Calculated properties

- AgAsF4 (space group P4/mmm, tetragonal): vdW-DF-C09 (remark: doubtful: it includes the strain energy of another functional's geometry) enthalpy of formation -1.67 eV per atom
- Rb3K2LiSb2 (space group R-3m): PET-OMat-S+D3(BJ) (machine-learned potential) enthalpy of formation -0.44 eV per atom
- Ag4Cs6KP4Rb (space group Cm, monoclinic): HSE06 (remark: doubtful: it includes the strain energy of another functional's geometry) enthalpy of formation -0.32 eV per atom
- lithium barium ruthenium oxide LiBa2RuO6 (space group Fm-3m, cubic): SevenNet-0 (machine-learned potential) enthalpy of formation -1.91 eV per atom
- V3Ga3Al2 (space group Pmmm): PET-OMAD-S (machine-learned potential) enthalpy of formation -0.21 eV per atom
- Ge4Pt3Si (space group Pm, monoclinic): PET-OMat-S (machine-learned potential) enthalpy of formation -0.27 eV per atom
- CsK5P2 (space group P3m1): SCAN+rVV10 enthalpy of formation -0.33 eV per atom
- AgCd6Sn intermetallic (space group P4/mmm, tetragonal): GGA-PBEsol enthalpy of formation 0.01 eV per atom
- Sc2Ni9Ga intermetallic (space group P4/mmm, tetragonal): LDA (remark: doubtful: it includes the strain energy of another functional's geometry) enthalpy of formation -0.40 eV per atom
- Zn3Cd5Se4Te4 (space group Cm): r²SCAN enthalpy of formation -0.63 eV per atom
- AsLa2N (space group Fd-3m, cubic): r²SCAN enthalpy of formation -1.56 eV per atom
- V2Ni3 intermetallic (space group I4/mmm, tetragonal): MS0 (remark: doubtful: it includes the strain energy of another functional's geometry) enthalpy of formation -0.18 eV per atom
- Al2CoFeIr2Ta2 (space group P-4m2, tetragonal): HSE06 (remark: doubtful) enthalpy of formation -0.77 eV per atom
- rubidium telluride Rb2Te5 (space group C2/m, monoclinic): LDA (remark: doubtful: it includes the strain energy of another functional's geometry) enthalpy of formation -0.50 eV per atom
- hafnium zirconium titanium nitride Hf6ZrTiN2 (space group P4/mmm, tetragonal): r2SCAN+D3(BJ) enthalpy of formation -0.79 eV per atom
- SrNiPdSi (space group R3m): SevenNet-l3i5 (machine-learned potential) enthalpy of formation -0.59 eV per atom